{"formula": "LaNiBi", "sg": "F-43m, #216", "case": "applied [001]–[110] shear of +3.6%", "xc": "LDA", "strain energy [meV atom⁻¹]": 2.849, "σ_shear [GPa]": 1.050}
{"formula": "ScInS2", "sg": "R3m, #160", "case": "-3.6% (0001) biaxial strain, out-of-plane dimension fixed", "xc": "WC", "calculated band gap Eg [eV]": 0.0}
{"formula": "Ca3GaO", "sg": "Pm-3m, #221", "case": "(001) biaxial strain, ε = +0.8%", "xc": "LDA", "remark": "doubtful: the k-mesh, or the interpolation on it, may be too coarse; without LO-TO splitting", "top zone-centre optical mode [cm^-1]": 353}
{"formula": "MgCd2Zn2S5", "sg": "Imm2, #44", "case": "(001) biaxial strain, ε = +0.5%", "xc": "GGA-PBEsol", "remark": "without LO-TO splitting", "top zone-centre optical mode [cm^-1]": 380}
{"formula": "Sr6SiO8", "sg": "Fm-3m, #225", "xc": "r²SCAN", "atomic volume [Å³ per atom]": 16}
{"formula": "HfZrSn2S8", "sg": "C2/m, #12", "xc": "optB86b-vdW", "calculated band gap Eg [eV]": 0.0}
{"formula": "Nb2W3C2N3", "sg": "P-6m2", "xc": "MACE-MPA-0 (machine-learned potential)", "Voigt–Reuss–Hill shear modulus [GPa]": 113.1, "VRH Young's modulus [GPa]": 303.9, "elastic constant C11 [GPa]": 506.7, "elastic constant C12 [GPa]": 255.1, "elastic constant C13 [GPa]": 198.5, "elastic constant C33 [GPa]": 606.4}
{"formula": "Sn2SiGe2", "sg": "R3m, #160", "case": "pressurized to 8 GPa", "xc": "PET-OMat-S (machine-learned potential)", "remark": "without LO-TO splitting", "top zone-centre optical mode [cm^-1]": 398}
{"formula": "ZrTiSe2S2", "sg": "P2/m, #10", "xc": "HSE06+D3(BJ)", "calculated band gap Eg [eV]": 0.2}
{"formula": "Cr2Mn3Al", "sg": "P4/mmm, #123", "case": "(001) biaxial strain, ε = +3%", "xc": "MACE-MPA-0 (machine-learned potential)", "atomic volume [Å³ per atom]": 12}
{"formula": "LiCaRuGa3", "sg": "R3m, #160", "xc": "OFR2", "remark": "doubtful: it includes the strain energy of another functional's geometry", "formation enthalpy [eV per atom]": -0.4}
{"formula": "Ga3C", "sg": "R-3m", "case": "on the lattice of Al3C", "xc": "r²SCAN", "density of states within about 0.2 eV of the Fermi energy [states/eV per atom]": 0.309, "mean Fermi speed [10⁵ m/s]": 8.750, "orientationally averaged unscreened plasma frequency [eV]": 7.558, "basal-plane Drude plasma energy ħω_p [eV]": 7.918, "unscreened plasma frequency along c [eV]": 6.781, "ρ0λ averaged over transport directions [10⁻¹⁶ Ω m²]": 9.156}
{"formula": "HfIrCu", "sg": "Cmcm, #63", "case": "(010) biaxial strain, ε = +1.6%", "xc": "PET-OMat-S (machine-learned potential)", "remark": "without LO-TO splitting", "top zone-centre optical mode [cm^-1]": 221}
{"formula": "Ba3In4O9", "sg": "R-3, #148", "xc": "r²SCAN", "calculated band gap Eg [eV]": 2.3}
{"formula": "LaPtSi", "sg": "I41md", "case": "-0.5% biaxial strain in the (001) plane", "xc": "SCAN+rVV10", "atomic volume [Å³ per atom]": 22}
{"formula": "In2GaAlSe4", "sg": "C2, #5", "case": "(001) biaxial strain, ε = +4.5%", "xc": "GGA-PBEsol", "lowest optical phonon frequency at Γ (imaginary shown as negative) [cm^-1]": 25.86, "average high-frequency dielectric constant": 9.800, "mean long-wavelength refractive index": 3.131}